Computed values

1. alpha-Al2O3 (R-3c), Ga on Al's site next to La on Al's site, charge -2: r2SCAN (remark: such values missed their lab check, which had only other elements) Al 2p binding energy shift relative to defect-free bulk in the initial-state approximation (single atom 2.5 Å from the defect centre) -1.05 eV, Al 2p binding energy shift relative to defect-free bulk in the initial-state approximation (single atom 4.1 Å from the defect centre) -0.96 eV